First-principles data

Within r2SCAN+rVV10, a surface Ni atom (bonded to 6 Al and 4 Ni, and to Mo of the adsorbate; 0.3 Å below the adsorbate-free surface's top heavy atom) beside intact adsorbed MoCl5 on bare NiAl(110) surface (coverage = 1.08/nm2) (remark: may be in another magnetic state) is found to have a distance from Ni to its nearest bonded Al neighbour of 2.35 Å, a longest Ni–Al bond length of 2.50 Å, a shortest Ni–Ni bond length of 2.72 Å, a largest bond length d(Ni–Ni) of 2.93 Å and a Ni–Mo bond length to the adsorbate of 2.61 Å.